DFT results

formula, case, theory, remark, "ΔE_a,app (covered − clean), with gas-phase reference states [eV]"
"bond-breaking step MoOF4* → MoF4* + O* on zinc-precovered molybdenum (110), 14.3 Zn nm⁻²", simulation cell of 1.12 nm² in the surface plane, optB88-vdW//rev-vdW-DF2, the same calculation in rev-vdW-DF2 missed its lab check on clean surfaces' barriers; DFT didn't follow the whole path; it binds differently on the clean surface, 3.83
reaction chd* → cyclo[CH2CHCHCHCHCH]* + H* on Ru(0001) precovered with 1.9 (Cp) per nm², "1.59 nm² cell, chd: 1,3-cyclohexadiene", optB88-vdW//rev-vdW-DF2, the same calculation in rev-vdW-DF2 missed its lab check on clean surfaces' barriers; the clean surface's cell may differ in width, 0.47